First-principles data

MgZnS2 in I-42d by r²SCANh => formation energy -1.34 eV atom⁻¹
Ba2Be2HfO6 in C222 by DD-r²SCANH with spin-orbit coupling => calculated Eg 6.75 eV
Ba2MgB6O12 in R-3m by G₀W₀@r²SCAN, before the exciton => calculated G₀W₀ quasiparticle gap (excitonic effects neglected) 8.52 eV
ZnSiN2 in I-42d by r²SCANh => formation energy -0.98 eV atom⁻¹
V5CN4 in Amm2 by PBE => magnetic moment per atom 0.00 μB per atom
TiVI6 in Fdd2 by r²SCAN+rVV10 => magnetic moment per atom 0.38 μB per atom
RbPbCl3 (rubidium lead trichloride) in Cmmm by the learned potential PET-MAD, at its own relaxed structure and not DFT's => MLIP-relaxed volume 28.62 Å^3/atom, MLFF-predicted E_form after MLFF relaxation -1.674 eV atom⁻¹, formation energy with respect to competing phases, with relaxations and energies from the same ML interatomic potential 94 meV/atom
Ca(H2PO4)2·H2O in P-1 by r²SCAN+rVV10 => calculated smallest direct gap 6.24 eV
Lu4CO2Se2 in R-3m by rev-vdW-DF2 => crystallographic density Dx 9.62 g cm⁻³
TiRh2 in P6_422 by PBE => calculated Eg 0.00 eV
CrRuF6 in R-3 by r²SCAN+U => formation energy -2.44 eV atom⁻¹
Rb2O3H4 in Imm2 by a learned potential, which relaxed it where DFT didn't => volume after relaxation with a machine-learning potential only 13.80 Å^3/atom, ΔEf (MLIP-only relaxation) -1.376 eV atom⁻¹, energy above hull after MLIP-only relaxation 22 meV/atom